methylated amorphous SiO2 (a model of SiOCH), with 2.8 Si-CH3 and 1.4 OH per nm², carrying the product of O-H* + Ru(EtCp)2 → O-Ru(EtCp)* + EtCpH, H2 adsorbed, 1.45 nm² cell | transition-state theory on ωB97M-V//r2SCAN+rVV10 (remark: not checked against measurements; one patch of a glass that a learned potential made; the precursor's own reaction is doubtful; the slab may have a lower form) | molecular desorption activation energy from the local Arrhenius slope at 250 °C: 0.40 eV | 150 °C rate constant for desorption as the intact molecule, as log10(k/s⁻¹): 10.6 | 250 °C rate constant for desorption as the intact molecule, as log10(k/s⁻¹): 11.5 | 350 °C rate constant for desorption as the intact molecule, as log10(k/s⁻¹): 12.1 | 450 °C rate constant for desorption as the intact molecule, as log10(k/s⁻¹): 12.5